the reaction RhCl(CO)2* → Rh(CO)2* + Cl* on Rh(111) precovered with 15.9 Zn per nm², 1.01 nm² cell | harmonic transition-state theory on optB88-vdW//rev-vdW-DF2 (remark: the same calculation in rev-vdW-DF2 missed its lab check on clean surfaces' barriers; may be too fast, as any rise to the separated fragments isn't counted) | log10 γ at 300 °C, γ = reaction probability per gas-surface collision 0.0
TaCl5 adsorbed on bare TiN(111), ending in Ti, coverage 1.08 per nm², reacted: split into TaCl3 (on Ti) and 2 × Cl (on Ti), 2 Ta-Cl bonds opened | r2SCAN+rVV10 (remark: this method missed its lab check; the slab's magnetism is unchecked; the slab's magnetism is probably much exaggerated; other products may be lower) | energy of reactive adsorption from the gas phase, negative for exothermic adsorption -7.75 eV
hexagonal lanthanum(III) oxide, N-Si pair (NO–SiLa), charge -2, at a 6-fold site of O, C1 but nearly Cs symmetry, local vibrational mode: the 3rd highest of 3, mainly a stretch of O-Si | HSE06 at r2SCAN's lattice (remark: its lab check passed, but had no case like this) | vibrational frequency in the harmonic approximation 608 1/cm
Pt(CH3)2(CO)2/H2O2 process for Pt, Pt(CH3)2(CO)2(g) + 7 H2O2(g) → Pt(s) + 2 CO2(g) + 2 CO(g) + 10 H2O(g) | r2SCAN+rVV10//rev-vdW-DF2 (remark: this method missed its lab check, putting depositions too far uphill) | ΔE_rxn (electronic) -21.62 eV | ΔrG at 200 °C, pi = 1 bar for every gas -25.55 eV | ΔrG at 300 °C, pi = 1 bar for every gas -26.32 eV | ΔrG at 400 °C, pi = 1 bar for every gas -27.07 eV
zinc-blende GaAs (F-43m), interstitial Li, charge +1 | r2SCAN + T-matrix (remark: not checked against measurements; the defect's scattering is probably a little low; a charged defect's resonance can depend on the cell's size) | lowest resonant phonon-scattering frequency, sharp or broad, from the scattering phase shifts 3.5 THz
cyclo[CCCH2CH2CH(O)CCHCH]* → CHCHCCH(O)CH2CH2CC* on Ir(100) | RPBE//rev-vdW-DF2 | activation energy from the adsorbed reactant 0.79 eV
rutile (titania), vanadium substituting for Ti, spin magnetic moments of 0 and 1 μB in charge states +1 and 0, respectively | DD-r2SCAN (remark: depends on the cell's size) | ε(+1/0) − Ev 1.74 eV | Ec − ε(+1/0) 1.73 eV
reconstructed a-Al2O3 surface with OH, recoil ejection of H2O from the surface, 1.923 eV center-of-mass recoil of H2O along the outward normal, with its O atom 1.98 Å below the highest atom and 1 O-Al bond to the substrate, cell area 1.11 nm², T = 0 K, one trajectory | r2SCAN molecular dynamics (remark: may be off, as the trajectory didn't conserve energy well; a learned potential made the glass) | potential energy change ΔV at 206.8 fs along the trajectory 1.48 eV
the gas-phase dissociation MgCp(OSiMe3) → MgCp + OSiMe3 | ωB97M-V//ωB97X-D3(BJ) (remark: not checked against measurements) | ΔE_diss(0 K) 5.06 eV
reaction Ru(dmbd)(CO)3* → Ru(CH3C(CH2)C(CH2)CH2)(CO)3* + H* on Al-terminated RuAl(100) precovered with 22.3 Ru per nm², 1.61 nm² cell, dmbd: 2,3-dimethylbutadiene | rev-vdW-DF2 (remark: this method missed its lab check on clean surfaces' barriers; the search may have missed a lower arrangement of the layer) | apparent activation barrier, referenced to the gas-phase reactant -5.16 eV
amorphous multicomponent oxide with In, Ga and Zn cations in a mole ratio of 3:1:1, O atom (neighbours Ga at 1.85 Å (which has 4 O), In at 2.07 Å (6 O), In at 2.14 Å (6 O)), sample 5, generated by quenching, no defect introduced, smeared by 1 eV, energy axis anchored to the peak position measured for ZnO | LAK with a full core hole on r2SCAN geometries (remark: such values missed their lab check; a learned potential made the glass) | O K-edge absorption onset at a cross section of 0.25 Mb 531.96 eV | spectral centroid Ec of the oxygen K-edge absorption in the range 528 to 548 eV 538.32 eV | O K-edge XAS peak position (1st of 2 peaks) 534.7 eV | O K-edge photoabsorption peak location (no. 2 of 2) 538.5 eV
the intermediate in the aqueous cleavage of the Si-O bond of Si(C(CH3)3)(OH)2-OSiH3 (a cluster model of a low-k film or a silane's monolayer) by acid hydrolysis with H3O⁺, 3 further explicit waters, etchant at 1 mol/L, associative path; at this point: adduct | ωB97M-V/SMD//B3LYP-D4 | WBI of the Si–O bond to the leaving group 0.40 | IAO net charge q(Si) of the central atom 1.75 e | partial charge on the leaving oxygen from intrinsic atomic orbital analysis -0.83 e
wurtzite AlN (P63mc), B on Al's site next to Ca on Al's site, charge +1, spin 1, about C1 symmetry, nucleus: Al with 4 N at 1.87 to 1.90 Å, 4.31 Å from the atom with the most spin | DD-PBE0 on HSE06 geometries (remark: the isotropic part lacks core polarization) | ²⁷Al isotropic hyperfine coupling constant -14.4 MHz | ²⁷Al dipolar hyperfine coupling b (A∥ = a_iso + 2b) 0.52 MHz
β-Si3N4(0001) with 6.0 NH2 and 6.0 NH per nm², reaction N-Si(SiCl3)Cl2* + NH3 → N-Si(SiCl3)Cl(NH2)* + HCl (co-reactant's ligand exchange; following N-H* + Si2Cl6 → N-Si(SiCl3)Cl2* + HCl; the grafted Si is bonded to one NH of the surface; SiCl3 = trichlorosilyl), 1.50 nm² cell | ωB97M-V//r2SCAN+rVV10 with a CCSD(T) cluster correction (remark: r2SCAN+rVV10 missed its lab check on barriers; the saddle may be that of another motion) | ΔE‡ (largest minimum-to-saddle-point energy rise) 0.69 eV | relative energy of the transition state (zero = separated reactants) 0.22 eV
amorphous indium-zinc oxide (5:1 In:Zn), In atom (bonded to 6 O; 3.73 Å from the defect) at an O vacancy holding two H (charge +2; as one H on metal and a hydroxyl; the missing O was bonded to 2 In and 1 Zn; nearest metals Zn at 1.8 Å, In at 2.2 Å, In at 2.5 Å, In at 3.4 Å and In at 3.4 Å) | HSE06 on r2SCAN geometries (remark: such values missed their lab check, which had only other elements; a learned potential made the glass; the sign means little, as η is near 1) | nuclear quadrupole interaction constant C_Q(¹¹⁵In) 177 MHz
gaseous Rh(acac)(C2H4), name: (acetylacetonato)(ethylene)rhodium | binary-encounter-Bethe (BEB) theory on Hartree-Fock orbitals with an ωB97M-V threshold (remark: not checked against measurements) | 8 eV total electron ionisation (EI) cross-section 0.125 Å² | 10 eV total electron ionisation (EI) cross-section 0.651 Å²
amorphous indium-gallium oxide (1:2 In:Ga), Ga atom (bonded to 4 O at 1.81 to 1.95 Å), non-defective cell, melt-quench realization 6 | r2SCAN meta-GGA (remark: such values missed their lab check; a learned potential made the glass) | ⁷¹Ga quadrupole coupling C_Q (eQV_zz/h) -22.8 MHz | quadrupole asymmetry parameter η 0.48
gas-phase dissociative electron attachment e⁻ + Nb(NtBu)Br → NbBr + NtBu⁻ | CCSD(T)//ωB97X-D3(BJ) (remark: not checked against measurements; some of this molecule's thresholds have a large triples correction) | thermochemical threshold Eth(0 K) 5.45 eV
hydroxylated wurtzite ZnO(0001), with 5.6 bridging OH per nm², C atom (in C6H18N3Zr; bonded to 3 H and N; one of 6 alike) of the adsorbed product of the step O-H* + Zr(NMe2)4 → O-Zr(NMe2)3* + HNMe2, coverage 0.92 per nm² | HSE06 ΔSCF on r2SCAN+rVV10 geometries (remark: not checked against measurements; the slab has an unscreened polarization field; the product may have lower forms) | carbon 1s core-level binding-energy shift relative to gas-phase TDMAZ C bonded to 3 H and N, averaged over 8 atoms -2.25 eV
solid In2(dmae)2(Me)4, molecular crystal, space group Pna21 | PBE0-D4//rev-vdW-DF2 (remark: the same calculation in rev-vdW-DF2 missed its lab check on differences between like compounds; melting and decomposition are ignored; this method overstates metal-organics' vapor pressures, on average over tenfold) | common logarithm of the equilibrium vapor pressure in Pa at 25 °C 0.0 | common logarithm of the equilibrium vapor pressure in Pa at 50 °C 1.4 | common logarithm of the equilibrium vapor pressure in Pa at 100 °C 3.6 | common logarithm of the equilibrium vapor pressure in Pa at 150 °C 5.3 | equilibrium sublimation temperature at p = 1 Torr 339 K
oxidative addition reaction IrH(PF3)3 + CH3OH → IrH2(CH3O)(PF3)3 in the gas phase | ωB97X-D3(BJ) (remark: a species has a lower, rearranged form; a species is a high-lying triplet, not what would really form) | O···H distance for the cleaved bond in the product 2.77 Å | residual O···H Mayer bond order in the product after cleavage of that bond 0.03 | distance between the newly bonded Ir and O atoms in the product 2.06 Å | Mayer bond index for the Ir-O bond formed in the product 0.63 | distance between the newly bonded Ir and H atoms in the product 1.63 Å | Mayer bond index for the Ir-H bond formed in the product 0.77
amorphous multicomponent oxide with In, Ga and Zn cations in a mole ratio of 5:1:6, Ga atom (bonded to 4 O; 3.83 Å from the defect) at an O vacancy holding one H (charge +1; as H on metal; the missing O was bonded to 2 In and 2 Zn; nearest metals Zn at 2.0 Å, In at 2.1 Å, In at 2.1 Å, Ga at 3.7 Å and Ga at 3.7 Å) | r2SCAN meta-GGA (remark: such values missed their lab check; a learned potential made the glass; includes a lasting rearrangement of the glass) | ⁷¹Ga quadrupole coupling C_Q (eQV_zz/h) 12.1 MHz | quadrupole asymmetry parameter η 0.71
unmodified palladium (111), ordered monolayer of the phosphonic acid C10H6F17O3P (R-PO(OH)2 → RPO3H* + ½ H2, R = 1H,1H,2H,2H-perfluorodecyl), packing density 3.81 molecules/nm², 1 per supercell | rev-vdW-DF2 (remark: this kind of calculation missed its lab check; r2SCAN+rVV10's magnetism here may be an artefact) | z_max(molecules) − z_max(uncoated surface), excluding H atoms 15.4 Å
perovskite cell of 8 SrHfO3 units with 1 of its hafnium atoms replaced by germanium, space group R-3, zero stress, pseudocubic axes with a ≤ b ≤ c | r2SCAN+rVV10 (remark: this method missed its lab check; functionals give different space groups) | frequency of the a-polarised soft phonon 80 1/cm | b-axis soft-mode frequency 80 1/cm | wavenumber of the soft transverse optical phonon polarised along c 80 1/cm | fraction of the a-axis ionic permittivity due to the soft mode 0.13 | soft-mode fraction of the ionic dielectric constant along b 0.13 | ratio of the soft-mode dielectric strength to the ionic permittivity along c 0.13